- (Zn, Ta) co-doped rutile TiO₂ with 1 Zn and 2 Ta on Ti sites in 8 formula units, lowest arrangement found, stress-free, space group Imm2: r2SCAN+rVV10 (remark: not checked against measurements) mean bond length of Ta 1.975 Å, shortest bond of Ta 1.917 Å, effective coordination number of Ta 5.9, largest displacement of Ta from its ideal site 0.06 Å, mean bond length of Ti 1.956 Å, shortest bond of Ti 1.884 Å
- α-PbO2-type TiO2 with 1 Ca for Ti and 2 Ta for Ti in 8 formula units, lowest arrangement found, stress-free, space group C2: r2SCAN+rVV10 (remark: not checked against measurements; functionals give different forms of the α-PbO2-type cell; the α-PbO2-type cell's phonons weren't tested) mean bond length of Ta 1.983 Å, effective coordination number of Ta 5.8, mean bond length of Ti 1.932 Å, effective coordination number of Ti 5.2, mean bond length of Ca 2.248 Å, effective coordination number of Ca 5.8